hybrid DFT (HSE06) predicts that a random substitutional alloy of GaN₀.₉₆₇P₀.₀₃₃ (#186) has a theoretical Eg of 2.92 eV.